crystal, space group, functional, elastic stiffness constant C44 [GPa], polycrystalline Poisson's ratio ν (Hill average), longitudinal wave velocity of the polycrystalline aggregate [km/s], vt (polycrystal) [km/s], Debye characteristic temperature from elastic data [K]
InZn2Y2, "P4/mbm, no. 127", PET-OMAD-S (machine-learned potential), 51.69, 0.268, 4.202, 2.364, 280.0
Al2Pt3Co, "P4mm, no. 99", MACE-MPA-0 (machine-learned potential), 48.75, 0.369, 4.173, 1.901, 264.4
LaInSeTe, R3m, PET-OMat-S (machine-learned potential), 16.84, 0.245, 2.870, 1.667, 168.2
PtCo2Nb, "P4/mmm, no. 123", SevenNet-0 (machine-learned potential), 43.11, 0.378, 4.628, 2.053, 288.9